{"compound": "NiPbF6", "space_group": "R-3", "system": "(10-10) surface, 4.5 Å film", "method": "HISS", "conduction band minimum below the vacuum level [eV]": 6.21}
{"compound": "Mo4Se6TeS", "space_group": "P1", "method": "HSE06+D3(BJ)", "D(E) averaged from about 0.4 eV below to about 0.4 eV above EF [states/eV per atom]": 0.145, "energy of mixing ΔE_mix (reference states: Mo2Se3Te and Mo2Se3S, both in space group P-1) [meV/atom]": 0.703}
{"compound": "AgSnF6", "space_group": "P-1", "system": "neutral missing F atom (v_F) (site 3 of 3), 32 atoms per supercell, pure elements as reference", "method": "PET-MAD-S 1.6 (machine-learned potential)", "formation enthalpy [eV]": 2.09}
{"compound": "La2Pd3InSn4", "space_group": "P-4m2", "system": "neutral In antisite on the Sn site (In_Sn) (site 1 of 3), supercell of 30 atoms", "method": "r2SCAN", "average outward breathing displacement of the defect's nearest neighbours [Å]": 0.025, "displacement d_max of the most displaced host atom [Å]": 0.035}
{"compound": "Ru2Pt2NiAl5", "space_group": "P4/mmm", "system": "(110) surface, 4.3 Å film", "method": "r2SCAN", "E_surf [J m⁻²]": 1.90}
{"compound": "Zr2Se3Te", "space_group": "C2/m", "system": "two-dimensional structure, 2L", "method": "HSE06+D3", "ionization potential (IP) [eV]": 5.49}
{"compound": "SrSn2Te3", "space_group": "P-3m1", "system": "(11-20) face, 4.5 Å thick layer", "method": "r2SCAN", "E_surf [J m⁻²]": 0.24}
{"compound": "Hf2Fe3Sn", "space_group": "P6_3/mmc", "method": "r2SCAN+rVV10", "D(E) averaged from about 0.4 eV below to about 0.4 eV above EF [states/eV per atom]": 0.571, "spin polarization near the Fermi level [%]": -6.87, "largest local spin magnetic moment μ_spin [μB]": 2.360}
{"compound": "Eu3B2O6", "space_group": "R-3c", "system": "neutral B vacancy, 44-atom cell", "method": "PBE0", "calculated maximum gap around the Fermi energy [eV]": 1.866, "total spin magnetic moment of the cell [μB]": 81, "largest local spin magnetic moment μ_spin [μB]": 6.798}
{"compound": "HfMoO5", "space_group": "Pm", "method": "LDA", "E_f [eV/atom]": -2.88}
{"compound": "2H-TaS2", "space_group": "P63/mmc", "system": "As substituting for Ta, 1 in 8", "method": "optB86b-vdW", "remark": "doubtful: it includes the strain energy of another functional's geometry", "ΔE_sub [eV]": 4.30}
{"compound": "MgTl2Cl4", "space_group": "C2/m", "system": "Cl-site O (O_Cl) (2-fold site), 8.33% O doping", "method": "PBEsol", "total spin magnetic moment of the cell [μB]": 1, "largest local spin magnetic moment μ_spin [μB]": 0.228}
{"compound": "Bi2SiO5", "space_group": "Cmc21", "method": "PBEsol", "optical transition energy (median) [eV]": 6.819}
{"compound": "VMn2Zn", "space_group": "P4/mmm", "system": "(110) surface, 8.2 Å film", "method": "PBEsol", "remark": "doubtful", "net spin moment [μB/atom]": 0.92}
{"compound": "Ag2MoBr6", "space_group": "R-3", "system": "two-dimensional structure, 2L", "method": "LDA", "net spin moment [μB/atom]": 0.22}
{"compound": "strontium pyrophosphate", "space_group": "C2/m", "system": "P-site Sn (Sn_P), 25% Sn doping", "method": "SCAN", "total spin magnetic moment of the cell [μB]": 1, "largest local spin magnetic moment μ_spin [μB]": 0.175}
{"compound": "Ba2CdS3", "space_group": "Pnma", "system": "S-site Se (Se_S) (site 1 of 3), site fraction 1/24", "method": "GW (G0W0 from PBEsol)", "calculated maximum gap around the Fermi energy [eV]": 3.042, "calculated energy separation between the highest filled and lowest empty states [eV]": 3.042}
{"compound": "V4MoMn5", "space_group": "P4/mmm", "method": "HSE06", "calculated Eg [eV]": 0.00}
{"compound": "MgCd3Hg3S7", "space_group": "P1", "system": "Hg-site Sb (Sb_Hg) (site 1 of 3), site fraction 1/6", "method": "SCAN+rVV10", "remark": "doubtful: it includes the strain energy of another functional's geometry", "ΔE_sub [eV]": 1.52}
{"compound": "PtNi12Sb3", "space_group": "P4/mmm", "method": "PBEsol", "E_f [eV/atom]": -0.14}
{"compound": "alpha-magnesium chloride", "space_group": "R-3m", "system": "two-dimensional structure, 2L", "method": "rSCAN", "electron effective mass [m_0]": 0.38}
{"compound": "Hf3Ta3ZrV2", "space_group": "R3", "method": "PET-OMat-S (machine-learned potential)", "GH [GPa]": 33.67, "E_Hill [GPa]": 92.78, "highest Γ-point phonon frequency of the simulation cell [cm^-1]": 195.1, "energy of mixing ΔE_mix (reference states: HfTaZr and HfTaV, both in space group P3m1) [meV/atom]": -15.42, "Voigt-Reuss-Hill Poisson ratio ν_VRH": 0.378, "polycrystalline longitudinal elastic wave velocity vl [km/s]": 3.737}
{"compound": "Ru2Ni3Al5", "space_group": "Cmmm", "method": "PBEsol", "E_f [eV/atom]": -0.68}
{"compound": "ScSb3Se4Te2", "system": "sheet", "method": "LAK", "remark": "doubtful", "conduction band minimum below the vacuum level [eV]": 4.58}